First-principles data

| Crystal | Symmetry | Functional | Result | experiment |
|---|---|---|---|---|
| BaCr2AsO10 | P-1 | DFT (r2SCAN) | E_form -1.8 eV atom⁻¹ | - |
| barium metaborate | Imma | DFT (r2SCAN) | distance to the convex hull 35 meV atom⁻¹; cohesive energy per atom 6.55 eV atom⁻¹; mass density 4.74 g/cc | BaB2O4 (β, R3c): density 3.85 g/cm³ (calculated from X-ray cell, X-ray diffraction) |